compound & space group & system & method & remark & substitution energy E_sub [eV] \\
\hline
In3AlN4 & P3m1, #156 & Sn_In (site 1 of 6), sublattice concentration 1/18 & hybrid DFT (HSE06) & doubtful: it includes the strain energy of another functional's geometry & 0.46 \\
TiHfCN & P4mm, #99 & Zr_Ti (next to 5 C and 1 N), sublattice concentration 1/12 & DFT-PBEsol & - & -0.01 \\
Mg4Ag3Ga & P4/mmm, #123 & Zn_Ag (site 2 of 2), sublattice concentration 1/12 & SOGGA11 & doubtful & 0.43 \\
ZrVI6 & P-31m, #162 & Br_I, sublattice concentration 1/18 & HSE06+D3(BJ) & not the ground state; doubtful: it includes the strain energy of another functional's geometry & -0.39 \\
Nb4InGaB2 & P-6m2, #187 & Ge_In, sublattice concentration 1/4 & PET-OMat-S (machine-learned potential) & - & -0.45 \\
TaW3Mo4 & Pmmm & V substituting for W (site 2 of 2), 1 in 12 & rev-vdW-DF2 & doubtful: it includes the strain energy of another functional's geometry & -0.24 \\
Ti4MoC5 & R-3m, #166 & B_C (site 1 of 3), sublattice concentration 1/20 & r2SCAN+SOC & - & 1.30 \\
MgAgCuIn & F-43m, #216 & Au_In, sublattice concentration 1/8 & DFT (r2SCAN) & doubtful & -0.47 \\